Calculated properties

1. V5Sb [Cmmm, No. 65]: r²SCAN net spin moment (with spin-orbit coupling) 0.66 μB per formula unit
2. SnV12Ge3 [Pmmm, No. 47]: r²SCAN net spin moment (with spin-orbit coupling) 1.81 μB per formula unit
3. Ti2RhPtAl2 [P-6m2]: r²SCAN net spin moment (with spin-orbit coupling) 0.27 μB per formula unit
4. Ca4SiBi [C2/c, No. 15]: r²SCAN net spin moment (with spin-orbit coupling) 0.39 μB per formula unit